First-principles data

According to r²SCAN, the (001) surface of MnAl2 in Cmcm (ending in MnAl2 over MnAl2) has a surface energy of 1.66 J/m².